compound	system	theory	remark	zinc 2p core-level binding energy minus its mean value in the film without defects [eV]
amorphous mixed oxide of indium, gallium and zinc in the atomic proportions 1:2:1	Zn atom (neighbours O at 1.92, 1.95 and 2.02 Å; H at 1.80 and 1.89 Å; nearest metal Ga at 3.11 Å; 1.79 Å from the defect) at an O vacancy holding two H (charge 0; as two H on metals; the missing O was bonded to 1 In, 1 Ga and 1 Zn; nearest metals Zn at 1.8 Å, Ga at 2.1 Å, In at 2.6 Å, Ga at 3.1 Å and Ga at 3.2 Å)	HSE06 ΔSCF on r²SCAN geometries	not checked against measurements; a learned potential made the glass	-0.06